[transition-state theory on rev-vdW-DF2//r2SCAN+rVV10] bare Cu(111), reaction RuO4 → RuO3* + O* at a full inhibitor layer of iodoethane (bound by EtI → C2H5* + I*; 2.7 per nm²), less one molecule per cell,, 1.48 nm² cell, gas at 10 Pa (remark: not checked against measurements; with estimated vibrations): activation energy for reaction out of the adsorbed state from the Arrhenius equation at 250 °C = 0.76 eV, log10[k(250 °C)/s⁻¹] for the adsorbed precursor state reacting = 5.9, log10(k_rev/s⁻¹) at 250 °C = 10.2, log10 of the forward rate per site in s⁻¹ at 250 °C, ignoring the reverse reaction = 4.2
[r2SCAN+rVV10] a shorted capacitor of tetragonal (P4mm) PbZr0.5Ti0.5O3 (001) between Al(001) electrodes, 17 cation planes thick, ending in PbO, ordered alloy, fcc Al strained to fit the film, abrupt single-domain model (remark: not checked against measurements): minimum principal strain of the electrode matched to the film (tensile positive) = 0.1 %, major principal strain imposed on the electrode to fit the film (positive in tension) = 0.1 %
[optB88-vdW//rev-vdW-DF2] elementary step CH₃CH(CH₃)OH* + * → CH₃C(CH₃)OH* + H* on Co(0001) (remark: the same calculation in rev-vdW-DF2 missed its lab check): activation energy from the adsorbed reactant = 1.07 eV, apparent activation energy relative to the gas-phase reactant = 0.29 eV
[detailed balance with unit sticking on RPBE//rev-vdW-DF2] BHCl2 adsorbed on Mo(321) (remark: the same calculation in rev-vdW-DF2 missed its lab check on binding energies; some starts fell apart, so it may be short-lived): base-10 logarithm of the desorption rate constant in s⁻¹ at 200 °C = 2.5, base-10 logarithm of the desorption rate constant in s⁻¹ at 300 °C = 5.0, base-10 logarithm of the desorption rate constant in s⁻¹ at 400 °C = 6.8
[ωB97M-V/C-PCM//B3LYP-D4] Ge–H bond oxidation in GeH(GeH₃)₂-H (germanium cluster model) by aqueous H₂O₂, 2 further explicit waters, etchant at 1 mol/L, one-step oxidation (remark: this method missed its lab check; the change with temperature is unreliable; B3LYP-D4 and ωB97M-V disagree, so the saddle may be misplaced; probably too high, as this functional overestimates saddles with a long O-O bond; ωB97M-V's barriers for Ge and SiGe are far above those from measured etch rates): log10 of the Eyring rate constant per bond (s⁻¹) at 80 °C and 1 M etchant = -13.3
[PBE0-D3(BJ)] gaseous SeH(OiPr): interatomic distance between the central selenium atom and the hydrogen atom of the ligand = 1.477 Å, interatomic distance between the central selenium atom and the oxygen atom of the ligand = 1.790 Å, central Se atomic charge from intrinsic atomic orbitals = 0.27 e, net atomic charge of the central selenium atom by Bader partitioning = 0.58 e
[r2SCAN with half a core hole] a-InGaZnO (In:Ga:Zn = 2:1:1), O atom (of a hydroxyl; neighbours In at 2.22 Å (which has 5 O), In at 2.30 Å (6 O), In at 2.45 Å (6 O); H at 0.986 Å; 0.99 Å from the defect) at interstitial H (charge +1; as a hydroxyl; nearest metals In at 2.6 Å, Ga at 2.6 Å, In at 2.6 Å, Ga at 2.6 Å and In at 2.9 Å), 1 eV broadening, energy scale calibrated to ZnO's measured peak (remark: such values missed their lab check; a learned potential made the glass; includes a lasting rearrangement of the glass): O K-edge absorption onset at a cross section of 0.25 Mb = 533.10 eV, O K-edge absorption centroid position in the 528–548 eV window = 539.51 eV, energy position of peak 1 of 2 in the O K-edge X-ray absorption near-edge structure = 534.9 eV, O K-edge NEXAFS peak energy (2nd peak out of 2) = 539.6 eV
[HSE06 on r2SCAN geometries] melt-quenched amorphous InGaZnO₄ (quench rate 270 K/ps), O atom (bonded to 2 In and 1 Zn at 1.87 to 2.21 Å), defect-free, quenched sample 1 (remark: such values missed their lab check; a learned potential made the glass): C_Q(¹⁷O) = 6.39 MHz
[GGA-PBEsol] OH-terminated α-cristobalite SiO₂(101) with 4.9 single Si-OH groups per nm², band of the wag of CH2 bonded to C and Si (mixed with the rock of CH3 bonded to C; one mode per cell) at the reacting site after the step O-H* + Si(nPr)(OMe)3 → O-Si(nPr)(OMe)2* + MeOH, 1.6 nm² cell (remark: not checked against measurements; the product may have lower forms): surface-normal component of the infrared intensity per cell = 3.7 km/mol
[ωB97M-V without VV10//ωB97X-D3(BJ)] gaseous As(vinyl)3, name: trivinylarsine (remark: not checked against measurements): static electronic polarizability (αxx + αyy + αzz)/3 = 16.5 Å³
[PBE0-D3(BJ)//ωB97X-D3(BJ)] gaseous MoBr(CO)3⁺, triplet, cation of: bromotricarbonylmolybdenum: quintet-state electronic energy with respect to the triplet state = 0.45 eV
[HSE] alpha-Al2O3 in R-3c, N migration by the interstitial mechanism, path: the lowest for long-range travel, charge -3 (remark: not checked against measurements): migration barrier = 2.46 eV, pressure derivative of the migration barrier, dE_m/dP = 1.8 Å³, slope of migration energy vs. tensile biaxial strain in the (001) plane = -1 meV/%, min. dE_m/dε over orientations (uniaxial stress ∥ [100], tensile ε > 0) = -65 meV/%, (∂Em/∂ε)_max over orientations, uniaxial stress along [100], tension positive = 98 meV/%
[a collision-limit estimate on CCSD(T)//PBE0-D3(BJ)] gas-phase reaction TaCl4(Me-amd) → TaCl4 + Me-amd, Me-amd: N,N'-dimethylacetamidinato (remark: not checked against measurements; the program warned about an electronic state): log10(k∞,max/s⁻¹) at 200 °C = -25.8, log10(k∞,max/s⁻¹) at 300 °C = -17.8, log10(k∞,max/s⁻¹) at 400 °C = -12.2
[RPBE] interstitial H at the Σ11 (113)[1-10] symmetric tilt grain boundary in L12 Al3Sc, 0.9 solute atoms per nm² (remark: not checked against measurements): segregation energy at the most favourable site relative to the corresponding bulk Al₃Sc site, negative if bound = -0.73 eV
[HSE] O vacancy in the vicinity of the a-InGa₃Zn₂O₈/a-HfO₂ interface, 1.4 Å into the amorphous InGa3Zn2O8 from interface 1, at a site bonded to 2 Ga + 1 Hf (remark: one site in one model): net spin magnetic moment in charge state +1 = 1 μB, min. Ga-Hf distance across vacancy (charge state +1) = 3.76 Å, highest Hirshfeld atomic spin density, on Ga, q = +1 = 0.25 μB
[GGA-PBEsol] Ru in #194, Au impurity on the (0001) surface, unreconstructed, with the A step (close-packed, with a square microfacet), on the vicinal (01-19) surface with terraces 10.5 Å wide on average, between A and B steps in turn, one Au per 8.1 Å of step, with Au attached to the step as an adatom: Δz above the unrelaxed step-edge atoms = 0.06 Å, lateral offset from the unrelaxed step edge toward the lower terrace = 2.26 Å, closest Au-Ru contact = 2.68 Å